Calculated properties

Calculations on the (10-10) face of hexagonal cadmium telluride (16.2-Å-thick slab) with MACE-MPA-0 (machine-learned potential) yield a surface energy of 0.16 J/m2.